Compound & System & Functional & Remark & Result \\
\hline
V_O defect in amorphous In-Ga-Zn oxide, In/Ga/Zn = 2/1/1 & N = 171 atoms, sample 4 & HSE06 (relaxed in HSE06) + transition-state theory with r²SCAN prefactors & a learned potential made the glass; not checked against measurements; the highest saddle's energy is only estimated; corrected for the glass's own relaxation & activation energy of the defect's diffusivity at charge +2, 100 to 400 °C 1.09 eV; base-10 logarithm of the diffusivity prefactor D0 in cm²/s in the +2 charge state, 100–400 °C -1.8 \\
m-hafnium oxide & Tiᵢ center, M_tot = 0 μ_B at q = +4, M_tot = 1 μ_B at q = +3 & DD-r²SCAN & such values missed their lab check & lattice relaxation energy in charge state +4, starting from the relaxed structure of charge state +3 1.46 eV; Huang–Rhys factor in charge state +4, starting from the geometry of charge state +3 40; effective vibrational energy ħΩ of the charge +4 state along the +4/+3 configuration coordinate 32 meV; lattice relaxation energy in charge state +3, starting from the relaxed structure of charge state +4 1.36 eV; Huang–Rhys factor in charge state +3, starting from the geometry of charge state +4 49; effective vibrational energy ħΩ of the charge +3 state along the +4/+3 configuration coordinate 23 meV \\
OH-terminated a-MoO₃ (4.1 OH/nm²) as a model for molybdenum native oxide & reaction MoCp2H2 → MoH(C5H5)2* + H* (MoCp2H2 = bis(cyclopentadienyl)dihydridomolybdenum), A = 1.46 nm² per cell & r²SCAN+rVV10 & this method missed its lab check on barriers; one patch of a glass that a learned potential made; the path was followed in a higher electronic state & ETS − EIS, with the adsorbed state as initial state (IS) 1.35 eV; transition-state energy relative to the separated reactants -0.76 eV \\
bare Pt(111) & reaction Ru(tmm)(CO)3 → Ru(tmm)(CO)2* + CO* (Ru(tmm)(CO)3 = tricarbonyl(trimethylenemethane)ruthenium) at a full inhibitor layer of butanethiol (bound by BuSH → C4H9S* + ½ H2; 5.4 per nm²), 1.67 nm² cell, gas at 10 Pa & transition-state theory on rev-vdW-DF2//r²SCAN+rVV10 & not checked against measurements; from a constrained structure, not a true saddle; with estimated vibrations & Arrhenius activation energy for reaction from the adsorbed state (250 °C) 3.86 eV; log10 of the rate constant from the adsorbed state in s⁻¹ at 250 °C -25.4; log10 of the reactive uptake coefficient at 250 °C -40.8 \\